{"compound": "Fe5W3", "space_group": "Im-3m", "method": "PET-OMat-S (machine-learned potential)", "formation energy [eV/atom]": 0.14}
{"compound": "cubic perovskite SrVO3", "system": "ferromagnetic order", "method": "PBEsol", "formation energy [eV/atom]": -2.89}